Si(100)-(2×1), with one F on each dimer atom, surface Si atom (bonded to F and 3 Si, and to N of the adsorbate; 1.1 Å below the adsorbate-free surface's top heavy atom) beside intact adsorbed Sn(NMe2)4, coverage 0.85 per nm² | r2SCAN ΔSCF on r2SCAN+rVV10 geometries (remark: its lab check passed, but had no case like this; at best metastable, as a reacted form is lower) | core-level Si 2p3/2 binding energy (from the vacuum level of the adsorbate-free surface, calibrated to one measured line) 106.89 eV | core-level Si 2p3/2 binding-energy shift (relative to the substrate's own line) 1.35 eV | initial-state part of the Si 2p3/2 shift (relative to the substrate's own line) 1.07 eV | final-state (screening) part of the Si 2p3/2 shift (relative to the substrate's own line) 0.28 eV
Si0.5Ge0.5(100)-(2×1), with one Cl on each dimer atom, surface Si atom (bonded to Cl and 2 Ge, and to F of the adsorbate; 1.2 Å below the adsorbate-free surface's top heavy atom) beside reacted F2 (split into 2 × F (on Si)), coverage 0.82 per nm² | PBEsol ΔSCF on r2SCAN+rVV10 geometries (remark: one random arrangement of the alloy; other products may be lower) | core-level Si 2p3/2 binding energy (from the vacuum level of the adsorbate-free surface, calibrated to one measured line) 106.97 eV | core-level Si 2p3/2 binding-energy shift (relative to the substrate's own line) 1.61 eV